Computed values

| formula | system | functional | d$_{min}$(H_molecule–H_inhibitor) [angstrom] | vertical position of the precursor's Mo atom relative to the topmost non-hydrogen atom of the unperturbed layer, positive above [angstrom] | net Bader charge of the adsorbed molecule [e] |
|---|---|---|---|---|---|
| bare TiN(100) | bis(cyclopentadienyl)dihydridomolybdenum adsorbed on a full inhibitor layer of acetylacetone (enol) (bound by Hacac → C5H7O2* + ½ H2; 3.4 per nm²), 1.78 nm² cell | r2SCAN+rVV10 | 2.24 | 3.6 | 0.00 |